Q: What does RPBE//rev-vdW-DF2 give for adsorbed TaBr<sub>5</sub> on Si-terminated TaSi<sub>2</sub>(10-12) carrying 6.5 pre-adsorbed I per nm² (1.53 nm² cell) (remark: the same calculation in rev-vdW-DF2 missed its lab check on clean surfaces; the surface itself rearranges; an adsorbed state may be short-lived; the search may have missed a lower arrangement of the layer)?
A: The adsorption energy (negative if bound) is 0.34 eV.

Task: estimate the RPBE-D3//r2SCAN+rVV10 result for Cl2 adsorbed on bare In0.5Ga0.5As(110) (coverage 0.69 per nm², intact) (remark: the same calculation in r2SCAN+rVV10 missed its lab check; the alloy is an ordered stand-in; at best metastable, as a reacted form is lower in r2SCAN+rVV10).
Answer: adsorption energy (negative if bound) -0.68 eV

Q: What does optB88-vdW//rev-vdW-DF2 give for cyclo-C(CO)CHCHCHCH adsorbed on Rh(100) (remark: the same calculation in rev-vdW-DF2 missed its lab check)?
A: The adsorption energy (negative if bound) is -3.79 eV and the formation energy (against H2O(g), CH4(g) and H2(g)) is 5.28 eV.

Task: estimate the r2SCAN+rVV10 result for HBr adsorbed on hydroxylated monoclinic ZrO2(001), with 7.5 bridging OH per nm² (coverage 0.93 per nm², intact) (remark: not checked against measurements; at best metastable, as a reacted form is lower in r2SCAN+rVV10).
Answer: adsorption energy (negative if bound) -0.41 eV

Q: What does rev-vdW-DF2//r2SCAN+rVV10 give for SiH(NMe2)3 adsorbed on aminated monoclinic HfO2(001), with 3.8 bridging NH2 and 3.8 bridging OH per nm² (coverage 0.95 per nm², intact) (remark: not checked against measurements; the surface is metastable, as it has a lower form)?
A: The adsorption energy (negative if bound) is -0.70 eV.

Q: What does HSE06-D3//r2SCAN+rVV10 give for CO on H-terminated 4H-SiC(000-1), all top-layer C dangling bonds capped by H (coverage 1.02 per nm², intact) (remark: not checked against measurements)?
A: The adsorption energy (negative if bound) is -0.14 eV.

Task: estimate the rev-vdW-DF2 result for H<sub>2</sub> adsorbed on the mixed aluminum/iridium-terminated (110) face of IrAl already covered with 2.9 N(CH<sub>3</sub>)<sub>2</sub> species per square nanometer (1.02 nm² cell) (remark: this method missed its lab check on clean surfaces).
Answer: adsorption energy (negative if bound) -0.08 eV

Q: What does RPBE-D3//r2SCAN+rVV10 give for RuCp2 adsorbed on α-quartz SiO2(10-10) with 7.6 vicinal silanols per nm² (coverage 0.76 per nm², intact) (remark: the same calculation in r2SCAN+rVV10 missed its lab check)?
A: The adsorption energy (negative if bound) is -0.55 eV.

Task: estimate the RPBE//rev-vdW-DF2 result for TiCl<sub>4</sub> adsorbed on a silicon-terminated C54 TiSi<sub>2</sub>(111) surface already carrying 3.7 N(CH<sub>3</sub>)<sub>2</sub> per square nanometer (1.36 nm² cell) (remark: the same calculation in rev-vdW-DF2 missed its lab check on clean surfaces).
Answer: adsorption energy (negative if bound) -0.05 eV

Task: estimate the rev-vdW-DF2//r2SCAN+rVV10 result for Pt(MeCp)Me3 adsorbed on a free monolayer of WSe2 (coverage 0.66 per nm², intact) (remark: not checked against measurements).
Answer: adsorption energy (negative if bound) -0.52 eV

Q: What does r2SCAN+rVV10//rev-vdW-DF2 give for Si3H8 adsorbed on Ni-terminated δ-Ni2Si(100) (axes b < a < c) precovered with 5.7 Cl per nm² (1.05 nm² cell) (remark: the same calculation in rev-vdW-DF2 missed its lab check on clean surfaces; an adsorbed state may be short-lived; it may split as it lands)?
A: The adsorption energy (negative if bound) is -1.85 eV.

Task: estimate the RPBE//rev-vdW-DF2 result for adsorbed O<sub>2</sub> on Ir(211) with preadsorbed O at 9.1 atoms/nm² (1.09 nm² cell) (remark: the same calculation in rev-vdW-DF2 missed its lab check on clean surfaces; the layer rearranges into a higher form than its reference, and a lower one may exist; the layer has a lower arrangement that the search missed; the search may have missed a lower arrangement of the layer).
Answer: adsorption energy (negative if bound) -0.06 eV

Task: estimate the rev-vdW-DF2 result for adsorbed Si<sub>3</sub>H<sub>8</sub> on Si-terminated Mo<sub>3</sub>Si(110) carrying 5.9 pre-adsorbed I per nm² (1.35 nm² cell) (remark: this method missed its lab check on clean surfaces; it may split as it lands).
Answer: adsorption energy (negative if bound) -0.37 eV

Q: What does rev-vdW-DF2 give for adsorbed WF<sub>6</sub> on tetragonal WSi<sub>2</sub>(112) (Si termination, 6.4 Cl/nm² preadsorbed) (1.24 nm² cell) (remark: this method missed its lab check on clean surfaces; the surface itself rearranges; the layer has a lower arrangement that the search missed; may include a further rebuilding of the surface)?
A: The adsorption energy (negative if bound) is -0.29 eV.

Task: estimate the ωB97M-V//r2SCAN+rVV10 result for acetic acid adsorbed on GaN(10-10), with one OH on each top Ga and one H on each top N (coverage 1.01 per nm², intact) (remark: not checked against measurements).
Answer: adsorption energy (negative if bound) -0.94 eV

Task: estimate the optB88-vdW//rev-vdW-DF2 result for PtF<sub>3</sub> adsorbed on Si-terminated PtSi(011) (b < a < c) precovered with 12.7 Pt nm⁻² (1.58 nm² cell) (remark: the same calculation in rev-vdW-DF2 missed its lab check on clean surfaces; the surface itself rearranges; a bond is so stretched that an adsorbate may be little more than its pieces; the layer rearranges into a lower form than its reference; an adsorbed state may be short-lived; the layer has a lower arrangement that the search missed; the layer is metastable).
Answer: adsorption energy (negative if bound) -4.03 eV